Simulation summary

Compound	Symmetry	Case	Functional	Remark	net magnetization [μ_B/atom]	lab value
Cr5FeSe3Te3	P3m1	-1.5% biaxial strain in the (0001) plane, other dimensions held	PBEsol	-	1.43	-
NdAuPb	P63mc	-	PBEsol	-	1.10	-
PbNiCl₄	C2/m, no. 12	under biaxial strain of -4.5% in the (100) plane, other dimensions fixed	PBE	-	0.33	-
Ni	Im-3m	-	PBE	-	0.52	Ni (bcc, Im-3m): saturation moment per atom 0.52 μB (film under 3.5 nm thick on GaAs(001))
HfVO₄	Pc, no. 7	FM ordering	HSE03	-	0.17	-
CdMn₃Te₄	P3̄m1, no. 164	-	r2SCAN+rVV10	not the ground state	1.79	-
Nb2ZrMoO8	Pmm2	-	revTPSS	-	0.33	-
HgNiCl₄	-	ultrathin sheet	PBE	-	0.33	-
RuCo₃Si₄	R3, no. 146	uniaxial ε_[11̄00] = +1%, ε⊥ = 0	PBEsol	-	0.10	-
PtCoNiAl	P4mm, no. 99	-	PW91	-	0.34	-
Sr₃ZrRuO₇	I4mm, no. 107	-	r2SCAN	-	0.18	-
ReLi₂Cl₆	R3̄, no. 148	-	LDA	not the ground state	0.33	-
MnGeS₂	C2/m, no. 12	(001) biaxial strain, ε = -1%	LDA+U	-	0.00	-
Cr₂OSeI₂	Pmm2, no. 25	-	r2SCAN+rVV10	-	1.00	-
HfZrCr4N6	P3m1	-	rSCAN	-	0.85	-
O'3-sodium nickel oxide	-	-	r2SCAN	-	0.25	-